Calculated properties

crystal	space group	system	method	result	experimental value
orthorhombic Ba2 Si1	Pnma	-	r2SCAN	density 4.34 g/cm³; energy above competing phases -42 meV/atom; cohesive energy 3.36 eV/atom	-
olivine-type CaCoGeO4	-	-	r²SCAN+U	density 4.33 g/cm³; energy above competing phases -6 meV/atom	-
orthorhombic N1 Zn1 Zr3	Cmcm	-	r²SCAN+rVV10	density 6.91 g/cm³; energy above competing phases -54 meV/atom; cohesive energy 5.93 eV/atom; states at Fermi level 0.67 per eV per atom	-
monoclinic Cs1 Pb1 Tl1	Cm	-	PBEsol	density 7.07 g/cm³; energy above competing phases 16 meV/atom; states at Fermi level 0.39 per eV per atom	-
tetragonal ordered Mg0.5Hg0.5SnP2	I-4	-	r²SCAN+rVV10	density 4.88 g/cm³; energy above competing phases 43 meV/atom; cohesive energy 3.16 eV/atom	-
monoclinic O6 Si2 Zr1	C2/c	-	r2SCAN	density 3.38 g/cm³; energy above competing phases 84 meV/atom; cohesive energy 6.77 eV/atom	-
hexagonal Ga1 Mg2 Pt1	P63/mmc	-	r2SCAN	density 7.35 g/cm³; energy above competing phases -77 meV/atom; cohesive energy 3.69 eV/atom; states at Fermi level 0.26 per eV per atom	-
hexagonal Ba3 Nb2 O9 Sr1	P63/m	-	r2SCAN	density 5.56 g/cm³; energy above competing phases -28 meV/atom; cohesive energy 6.27 eV/atom	-
tetragonal Eu1 K1 Na1 Nb1 O5	P4/nmm	-	r2SCAN	density 4.86 g/cm³; energy above competing phases -18 meV/atom; cohesive energy 5.51 eV/atom	-
tetragonal O9 Sr1 Ta7	P4/mmm	-	r2SCAN	density 11.60 g/cm³; energy above competing phases 34 meV/atom; cohesive energy 7.37 eV/atom; states at Fermi level 0.18 per eV per atom	-
tetragonal S1 Sb4 Y5	I4/m	-	r²SCAN+rVV10	density 5.75 g/cm³; energy above competing phases 23 meV/atom; cohesive energy 5.16 eV/atom; states at Fermi level 0.21 per eV per atom	-
cubic Ca1 Ho6 Se8	Fm-3m	-	r2SCAN	density 7.44 g/cm³; energy above competing phases 17 meV/atom; states at Fermi level 0.24 per eV per atom	-
rhombohedral Ca4 Se5 Zn1	R3m	-	r²SCAN+rVV10	density 3.21 g/cm³; energy above competing phases 345 meV/atom; cohesive energy 4.10 eV/atom	-
rhombohedral C3 O1 S4 Sc8	R-3m	-	PBEsol	density 3.87 g/cm³; energy above competing phases 15 meV/atom; states at Fermi level 0.23 per eV per atom	-
Fe5Ga2Si	I4/mmm	-	r2SCAN	density 7.58 g/cm³; energy above competing phases 46 meV/atom; cohesive energy 4.33 eV/atom; states at Fermi level 0.54 per eV per atom	-
tetragonal Os1 Si1 Sr1	P4/nmm	-	optB86b-vdW	density 7.49 g/cm³; energy above competing phases 19 meV/atom; states at Fermi level 0.49 per eV per atom	-
rhombohedral Au2 C3 Ti5	R-3m	-	r2SCAN	density 8.47 g/cm³; energy above competing phases 14 meV/atom; cohesive energy 6.11 eV/atom; states at Fermi level 0.69 per eV per atom	-
hexagonal Bi1 Cu1 Sr1	P63/mmc	-	PBEsol	density 7.46 g/cm³; energy above competing phases 49 meV/atom; states at Fermi level 0.05 per eV per atom	-
orthorhombic Co1 Sc1 Sn1	Pnma	-	r2SCAN	density 6.64 g/cm³; energy above competing phases 23 meV/atom; cohesive energy 4.43 eV/atom; states at Fermi level 0.32 per eV per atom	-
Nb3GaN	Cmcm	-	r2SCAN	density 8.29 g/cm³; energy above competing phases 8 meV/atom; cohesive energy 6.19 eV/atom; states at Fermi level 0.45 per eV per atom	-
Ba5Co5O14	P-3m1	-	r2SCAN	density 6.13 g/cm³; energy above competing phases -3 meV/atom; cohesive energy 5.13 eV/atom	-
B2 FeAl	-	ISPIN = 1	r2SCAN	density 5.99 g/cm³; cohesive energy 4.20 eV/atom; states at Fermi level 1.362 per eV per atom	FeAl (Pm-3m): density 5.56 g/cm³
tetragonal Hg1 K2 Sn1 Te4	I-42m	-	r²SCAN+rVV10	density 5.58 g/cm³; energy above competing phases -24 meV/atom; cohesive energy 2.70 eV/atom	-
LaTb2Se4	Cmcm	-	r²SCAN+rVV10	density 6.80 g/cm³; energy above competing phases 5 meV/atom; states at Fermi level 0.29 per eV per atom	-
monoclinic Nb5 Ta2 W5	C2/m	-	r2SCAN	density 14.21 g/cm³; energy above competing phases 34 meV/atom; cohesive energy 7.35 eV/atom; states at Fermi level 0.82 per eV per atom	-
monoclinic As4 Si2 Sr3	C2/c	-	r²SCAN+rVV10	density 4.27 g/cm³; energy above competing phases -55 meV/atom; cohesive energy 4.09 eV/atom	-
VW2C2	R-3m	-	r2SCAN	density 13.32 g/cm³; energy above competing phases 121 meV/atom; cohesive energy 7.37 eV/atom; states at Fermi level 0.46 per eV per atom	-
TaBO4	I41/amd	-	r2SCAN	density 8.00 g/cm³; energy above competing phases -68 meV/atom; cohesive energy 7.18 eV/atom	density 7.86 g/cm³ (behierite)
cubic Ca3 Ge4 Rh4	I-43m	-	r2SCAN	density 6.32 g/cm³; energy above competing phases 19 meV/atom; cohesive energy 4.79 eV/atom; states at Fermi level 0.38 per eV per atom	-
hexagonal Cu2 Ge1	P63/mmc	-	r2SCAN	density 8.32 g/cm³; cohesive energy 3.73 eV/atom; states at Fermi level 0.287 per eV per atom	-
phenacite-type Ge3N4	-	-	r2SCAN	density 5.24 g/cm³; energy above competing phases -129 meV/atom; cohesive energy 4.52 eV/atom	Ge3N4 (rhombohedral, R-3): density 5.25 g/cm³ (pycnometry)
sillenite Bi12TiO20	-	-	r2SCAN	density 8.96 g/cm³; energy above competing phases -8 meV/atom; cohesive energy 4.18 eV/atom	density 9074 kg/m³, or 9.074 g/cm³